Simulation summary

Within ωB97X-D3(BJ), an intermediate formed when TaF5 undergoes gas-phase ligand exchange with In(CH3)3 to yield Ta(CH3)F4 and In(CH3)2F (on the singlet surface, new bonds made with the old ones still present) is found to have a In-F distance (bond that the reaction forms) of 2.21 Å and a In-F Mayer bond order (bond that the reaction forms) of 0.23.
Within ωB97X-V, the transition structure for formation of W(CH3)F5 and In(CH3)2F via gas-phase ligand exchange of WF6 with In(CH3)3 (singlet-state reaction) is found to have a In-F distance (forming bond) of 2.38 Å and a In-F Mayer bond order (forming bond) of 0.11.
the transition state of the gas-phase ligand exchange WOF4 + In(CH3)3 → WO(CH3)F3 + In(CH3)2F (singlet path, step 2 of 2) was studied in ωB97X-D3(BJ), where its In-F distance (bond that the reaction forms) equals 2.01 Å and its In-F Mayer bond order (bond that the reaction forms) equals 0.64.
the product complex of the vapor-phase ligand redistribution InF3 + SiH2I2 → InF2I + SiH2FI (S = 0) was studied in ωB97X-D3(BJ), where its In-F distance (bond that the reaction breaks) equals 4.03 Å, its In-F Mayer bond order (bond that the reaction breaks) equals 0.00, its Si-I distance (bond that the reaction breaks) equals 5.66 Å, its Si-I Mayer bond order (bond that the reaction breaks) equals 0.00, its In-I distance (bond that the reaction forms) equals 2.59 Å and its In-I Mayer bond order (bond that the reaction forms) equals 1.09.